DFT results

| crystal | symmetry | system | method | remark | result |
|---|---|---|---|---|---|
| gaseous Hf(iBu)Cl3 | - | - | PBE0-D3(BJ) | - | Hf-C bond length (central atom to ligand) 2.150 Å; shortest center-to-ligand Hf-Cl distance 2.313 Å; longest center-to-ligand Hf-Cl distance 2.327 Å; intrinsic atomic orbital (IAO) charge of the central Hf atom 1.26 e; q(Hf) of the central atom from Bader analysis 2.36 e |
| 3-layer stack of H-MoTe2 in AbA BcB AbA stacking | - | stacking listed bottom to top, anions in uppercase, symmetric dual-gate doping, electronic temperature 300 K, fixed atomic positions, step = top minus bottom vacuum potential, both extrapolated to the midplane between the outermost atoms | rev-vdW-DF2 | the same calculation in r2SCAN+rVV10 missed its lab check | ΔV at nh = 3×10¹³ cm⁻² 0.0 mV; ΔV at nh = 1×10¹³ cm⁻² 0.0 mV; ΔV at nh = 0.3×10¹³ cm⁻² 0.0 mV; electrostatic potential jump in the absence of free carriers 0.0 mV; potential step at an electron density of 0.3×10¹³ cm⁻² 0.0 mV; potential step at an electron density of 1×10¹³ cm⁻² 0.0 mV |
| AlFBr + F⁺ + 2e⁻ channel in the electron ionization of gas-phase AlF2Br | - | - | B2GP-PLYP-D3(BJ)//ωB97X-D3(BJ) | not checked against measurements | thermodynamic energy threshold E_thr at 0 K 23.90 eV |
| hydroxylated α-Al2O3(0001), with 15.3 bridging OH per nm² | - | band of the bend of OH bonded to two Al and Hf (the lower in wavenumber of 2 such; one mode per cell) at the reacting site after the step O-H* + HfI4 → O-HfI3* + HI, 1.4 nm² cell | rev-vdW-DF2 | not checked against measurements; the product may have lower forms | out-of-plane IR intensity per cell 62 km/mol |
| bare Mo(110) | - | ordered monolayer of the phosphonic acid C10H6F17O3P (R-PO(OH)2 → RPO3* + H2, R = 1H,1H,2H,2H-perfluorodecyl), 2.38 molecules per nm², 1 per cell | rev-vdW-DF2 | this kind of calculation missed its lab check; such changes were mostly too negative | work function shift ΔΦ on coating -0.50 eV |
| Mo substituting for Si at the coincidence interface of tetragonal MoSi2(110) with two sheets of graphene | - | most stable site, one antisite atom per 0.71 nm², matched at 4:13 surface cells, rotated by 13.9°, graphene strained by 2.1% and 1.8% | r²SCAN+rVV10 | an idealized interface, with no sites tried inside the graphene | smallest Mo-C interatomic spacing involving the antisite atom 2.46 Å; smallest Mo-Si interatomic spacing involving the antisite atom 2.69 Å; nearest-neighbor Mo-Mo separation around the Mo antisite 2.81 Å; AIM charge of the Mo antisite 0.63 e; Hirshfeld-partitioned magnetic moment of the antisite Mo 0.00 μB; volume of the Voronoi cell centered on the antisite Mo atom 15.2 Å^3 |
| C-for-Si substitution in the near-interface region of SiO2 on polar-oriented 4H-SiC | - | 4H-SiC(0001) Si face against SiO2, interface 1, 3.2 Å into the 4H-SiC, 4 C nearest neighbours | DFT-HSE06 | one site in one model; one charge is only metastable; this method missed its lab check; includes rebonding | vertical charge transition level (charge +1 to 0) above the valence-band maximum of 4H-SiC 1.09 eV; relaxation energy after the vertical transition from charge +1 to 0 1.43 eV; total mass-weighted displacement, +1/0 4.6 amu^½ Å |
| aqueous etch step in which H2O cleaves the Si-Si bond of Si(GeH3)2(OH)-SiH3 (cluster model of SiGe) | - | extra explicit H2O: 3, medium: pure water, mechanism: direct with no adduct | PBE0-D3(BJ)/SMD//B3LYP-D4 | this method missed its lab check; the change with temperature is unreliable | log10 of the pseudo-first-order Eyring rate constant per bond in s⁻¹ at 80 °C in pure water -3.9; log10 of the pseudo-first-order Eyring rate constant per bond in s⁻¹ at 160 °C in pure water -2.3 |
| ferroelectric orthorhombic HfO2 | - | interstitial Pd (Pd_{i}) | DFT-HSE06 | a lower state may be missing; less sure for a partly filled d or f shell; the host's gap may be too narrow; this method missed its lab check | (4+/2+) defect level above the top of the valence band 1.07 eV; (4+/2+) defect level below the bottom of the conduction band 5.01 eV; (2+/+) defect level above the top of the valence band 2.46 eV; (2+/+) defect level below the bottom of the conduction band 3.62 eV; (+/0) defect level above the top of the valence band 2.93 eV; (+/0) defect level below the bottom of the conduction band 3.14 eV |
| GaAs | F-43m, no. 216 | substitutional P on the As site at the (111) intrinsic stacking fault, q = 0, with respect to the same defect in the bulk | HSE06 on r²SCAN geometries (VASP) | not checked against measurements | segregation energy E_seg (negative if favourable) in locally hexagonal stacking, 0.4 Å from the fault centre on the anion-face side 0.006 eV; site energy ΔE in a hexagonal (h) stacking environment, 2.9 Å from the centre of the planar defect towards the cation-terminated face 0.006 eV; relative defect energy ΔE at a cubic (k) site 3.7 Å from the fault mid-plane towards the anion-polar face 0.000 eV |
| CoCl(CO) → CoCl + CO (gas phase) | - | - | r²SCAN-D4//ωB97X-D3(BJ) | not checked against measurements | dissociation energy at 0 K 2.33 eV |
| hydroxylated (0001) surface of wurtzite ZnO with 5.6 bridging OH groups per nm² | - | Cl atom (in BCl; bonded to B) of reacted BCl3 (split into BCl (on O) and 2 × Cl (on Zn)), at a coverage of 0.92/nm² | PBEsol ΔSCF on r²SCAN+rVV10 geometries | its lab check passed, but had no case like this; the slab has an unscreened polarization field; the slab's own field lowers the top's lines by roughly 0.2 eV against the substrate's; other products may be lower | chlorine 2p3/2 ionisation energy referred to the adsorbate-free surface's vacuum level after calibration against a single measured line 203.07 eV |
| orthorhombic Hf0.5Zr0.5O2 between W(001) electrodes with 6.0 more O per nm² | - | Al on Zr's site (3.1 Å into the orthorhombic Hf0.5Zr0.5O2 from the electrode's outer plane that the polarization points towards; nearest its centre are Al at 0.0 Å, O at 1.8 Å and O at 1.8 Å) in a stack | PBEsol on r²SCAN geometries | atoms' shifts narrowly missed their lab check; one small model of the interface; the stack has a lower, rebuilt form | defect-induced initial-state O 1s binding-energy shift for one atom 1.8 Å from the defect center (3rd highest value among 3 site types at that distance) -1.11 eV; initial-state O 1s core-electron binding energy shift (ΔCEBE) induced by the defect on one atom lying 1.8 Å from its centre, the 2nd of 3 classes at that radius from highest to lowest value -0.38 eV; initial-state O 1s binding-energy shift caused by the defect (mean over 2 atoms 1.8 Å from the defect's centre, the highest in value of 3 sorts there) 0.05 eV; change in initial-state O 1s binding energy caused by the defect at one atom 2.3 Å from its centre -0.31 eV; change in initial-state O 1s binding energy caused by the defect at one atom 2.8 Å from its centre -0.08 eV; change in initial-state O 1s binding energy caused by the defect at one atom 2.9 Å from its centre 0.13 eV |
| hydroxylated ZrO2(-111) in the monoclinic phase, with 4.5 bridging OH/nm² | - | reaction BuSH → SBu* + H* (by S-H scission; BuSH = butanethiol), 1.33 nm² surface unit cell, gas-phase pressure of 10 Pa | transition-state theory on HSE06-D3(BJ)//r²SCAN+rVV10 | r2SCAN+rVV10 missed its lab check on sticking probabilities; includes a rearrangement of the surface | decadic logarithm of the rate coefficient in s⁻¹ for reaction out of the adsorbed state at 250 °C 11.6 |
| splitting of SiH3CH3* into CH3* and SiH3* on the silicon-terminated (021) face of ZrSi2 (c the shortest axis, b the longest) | - | - | rev-vdW-DF2 | not checked against measurements | reaction energy with each species adsorbed separately -1.28 eV |
| organosilicate glass (SiCOH) with 25% of its bridges as Si-CH2-Si (Si32C16O48H32 model) | - | one NH3 molecule, guest in the most stable position of one cell, its centre 2.22 Å from the nearest atom of the empty glass, nearest guest–host pair H–H at 2.28 Å | r²SCAN on r²SCAN+rVV10 geometries | not checked against measurements; the glass is a bond-switching model | solution energy E_sol (gas-phase reference, negative = bound) -0.27 eV |